First-principles data

a near-interface Si dangling-bond defect (two Ge neighbors, one O neighbor) in HfO₂/SiO₂/strained Si₀.₇₅Ge₀.₂₅(001) (lattice-matched in plane to Si) (0.4 Å into the Si0.75Ge0.25 from interface 4, the lower (001) face of Si0.75Ge0.25 against SiO2, total charge 0, reaction: Si• + HF → Si-F + H) was studied in HSE06 (remark: one path at one site in one model; an end point may not be fully relaxed; not checked against measurements), where its reaction energy for infinitely separated reactants and products equals -0.28 eV.

Within HISS, a Si dangling bond (backed by one Ge, one O and one Si) near the interface of SiO2 on Si0.5Ge0.5(001) strained to Si (0.7 Å into the Si0.5Ge0.5 from interface 2, total charge 0, reaction: Si• + H2 → Si-H + H) (remark: one path at one site in one model; the same calculation in HSE06 missed its lab check) is found to have a reaction energy for infinitely separated reactants and products of 1.14 eV.

Within r2SCAN+rVV10, a near-interface Si dangling bond with three Si neighbours in HfO₂/SiO₂/Si(001) (0.6 Å into the Si from interface 4, the lower (001) face of Si against SiO2, total charge 0, reaction: Si• + H2 → Si-H + H) (remark: one path at one site in one model; an end point may not be fully relaxed; the same calculation in HSE06 missed its lab check) is found to have a reaction energy for infinitely separated reactants and products of 1.31 eV.

a twofold-coordinated N with a dangling bond (bonded to two Si) near Si₃N₄/GaN interfaces on polar GaN faces (2.4 Å into the amorphous Si3N4 from interface 2, the N face, (000-1), of GaN against Si3N4, total charge 0, reaction: N• + H2 → N-H + H) was studied in LC-ωPBE (remark: one path at one site in one model; not checked against measurements), where its reaction energy for infinitely separated reactants and products equals 0.16 eV.